Simulation summary

At the r²SCAN+rVV10 level, NH3 adsorbed on Cu(100), with half a layer of Cl in fourfold hollows (c(2×2)) (adsorbed without dissociation, 0.99/nm²) (remark: not checked against measurements) shows an adsorption energy E_ads (negative = exothermic) of -0.17 eV.
According to r²SCAN on r²SCAN+rVV10 geometries, an isolated slab with 6 metal-atom layers built from bulk ferroelectric Pca21 Hf0.5Zr0.5O2 in the (001) orientation (polar axis c, Hf and Zr in alternate planes, in-plane lattice relaxed, with areas as cut, with 1 × (OH⁻ added on the positive face and H⁺ added on the negative face) per 26 Å² cell) (remark: not checked against measurements; sensitive to the arrangement of H) has an electron potential energy in vacuum outside the positive polar surface minus that outside the negative one of 0.18 eV.
At the r²SCAN+rVV10 on r²SCAN geometries level, interstitial In in low-density vitreous SiO2 (total charge +1, sample mean over the set of cells) (remark: not checked against measurements; the glass is a bond-switching model) shows a barrier to diffuse 10 Å from its lowest-energy site of 0.35 eV.
At the r²SCAN+rVV10 level, an antiparallel bilayer of HfS2 on H-MoTe2 in AbA CbA stacking (bottom-up stacking notation, uppercase anions, strained into a commensurate 1×1 cell) (remark: not checked against measurements; rough, as the gap is nearly or fully closed) shows a relative stacking energy (AbA BaC set to zero) of -8.35 meV per unit cell, an interlayer spacing d (between the facing atomic planes) of 3.284 Å, an out-of-plane potential difference (top minus bottom, in vacuum) of -162.0 mV, an interlayer shear phonon frequency with the layers treated as rigid of 14.6 cm^-1, a layer-breathing phonon frequency with the layers treated as rigid of 27.2 cm^-1 and an areal density of electrons transferred from the bottom to the top layer of 4.56 ×10¹² cm⁻².
At the r²SCAN ΔSCF on r²SCAN+rVV10 geometries level, a surface In atom (bonded to 3 O, and to F of the adsorbate; 0.7 Å below the adsorbate-free surface's top heavy atom) beside reacted NF3 (split into NO (with O from the slab, on O), F (on In and Zn) and 2 × F (on Ga)) on bare amorphous InGaZnO4 (coverage 0.86 per nm²) (remark: its lab check passed, but had no case like this; one small patch, and a learned potential made the glass; its calibration, in a metal, may not carry over; other products may be lower) shows an In 3d5/2 core-electron binding energy (CEBE) from the adsorbate-free substrate's vacuum level on a scale anchored to one measured line of 451.24 eV.
At the r²SCAN+rVV10 level, substitutional Hf on the Sn site (HfSn) in alpha-SnO shows a Q_Bader(Hf), q = +1 of 2.14 e.
According to r²SCAN, one N atom replacing one O atom in amorphous In-Ga-Zn oxide (In:Ga:Zn atomic ratio 3:1:2) (in place of an O atom that had three In nearest neighbors at 2.07, 2.13 and 2.15 Å) (remark: a learned potential made the glass; not checked against measurements, and a related check on crystals missed; a single hole may be bound too weakly; one site in one model; includes a lasting rearrangement of the glass) has a (+/0) level's depth below the conduction band minimum of 0.34 eV and a (+/0) level relative to the valence band maximum of 0.88 eV.
According to r²SCAN+rVV10, one Au atom on free-standing monolayer h-BN with a 21.8° tilt boundary of pentagons and heptagons, with N-N bonds (where it lands from below) (remark: this method missed its lab check) has an atom height above the monolayer mid-plane of -2.49 Å.
At the optB88-vdW//rev-vdW-DF2 level, orthorhombic RhSi (111) [Pnma] (outer planes as cut: Si/Rh/Si2/Rh at depths of 0.0/0.2/0.3/0.4 Å, axes: 5.6 × 3.1 × 6.4 Å) (remark: not checked against measurements) shows a workfunction of 4.8 eV.
At the vdW-DF2 level, SO2 on an initially clean (111) surface of CoSi2, topmost layers Si-Co-Si (adsorbed without dissociation, 0.91/nm²) (remark: not checked against measurements) shows an adsorption energy E_ads (negative = exothermic) of -1.47 eV.
According to r²SCAN-D4//ωB97X-D3(BJ), the gas-phase EI fragmentation of Mg(allyl) giving Mg⁺ + allyl• + 2e⁻ (remark: not checked against measurements) has a minimum energy thermochemically required for the reaction at 0 K of 8.15 eV.
According to PBEsol on HSE06 geometries, substitutional N on the O site (NO) in hafnon (HfSiO4) (charge 0, spin 1/2, about Cs symmetry, nucleus: Hf with 7 O at 2.11 to 2.31 Å and 1 N at 2.27 Å, 2.27 Å from the atom with the most spin) has a Voronoi spin population of the atom of -0.009 electrons.
At the DFT-LDA level, Pca2₁ ZrO2 with 9.38% Pb on cation sites, compensated by vacancies on 4.69% of O sites (fully relaxed, single Zr29Pb3O61 SQS) shows a mean static dielectric constant at fixed strain of 27.4, a static dielectric constant along the long a axis at fixed strain of 23.2, a static dielectric constant along b at fixed strain of 26.2 and an ε_c at fixed strain (static, polar axis) of 32.6.
According to PBE0-D3(BJ), the gas-phase reaction NbI5 + H2O → NbI4(OH) + HI has an absolute wavenumber of the transition state's imaginary normal mode of 643 cm^-1, a breaking O-H bond length in the transition state of 1.428 Å, a breaking Nb-I bond length in the transition state of 3.413 Å, an interatomic distance between iodine and hydrogen in the transition state, for the bond that forms of 1.755 Å and an interatomic distance between niobium and oxygen in the transition state, for the bond that forms of 2.014 Å.
According to ωB97X-D3(BJ), the gas-phase reaction between B(CH3)3 and SiH2 yielding the insertion product CH3B(CH3)SiH2CH3 has a length of the first reactant's boron–carbon bond undergoing reaction of 1.58 Å, a Mayer bond order (MBO) of the reactive B–C bond in the first reactant of 1.19 and a Hirshfeld partial charge on the B atom of the first reactant of 0.20 e.
According to PBEsol + Boltzmann transport with a constant mean free path, Nb2InC MAX phase [P63/mmc] (relaxed using the r2SCAN functional) (remark: the same calculation in r2SCAN missed its lab check) has an apparent carrier density 1/(e·abs(⟨R_H⟩)) at 295 K of 4.56 ×10²² cm⁻³ and a Hall mobility per nanometre of carrier mean free path (T = 295 K) of 0.931 cm2/V·s.